| Crystal | System | Theory | Remark | Solute-induced change in the work of separation per solute atom in the Rice-Wang model, solute on the TiSi$_{2}$ side after fracture (negative = embrittling) [eV] |
|---|---|---|---|---|
| Al substituting for Si at the coincidence interface of C54 TiSi2(001) with Si-terminated 3C-SiC(111) | one solute atom per 0.59 nm², matched at 3:7 surface cells, rotated by 10.7°, SiC strained by 1.6% and 1%, with a the shortest axis and c the longest | DFT (PBEsol) | the same calculation in r2SCAN missed its lab check; an idealized interface, with no sites tried inside the SiC | 0.27 |